First-principles data

| formula | symmetry | functional | maximum local spin moment [Bohr magnetons] |
|---|---|---|---|
| orthorhombic CaNiO2 | Cmcm | MS1 | 0.000 |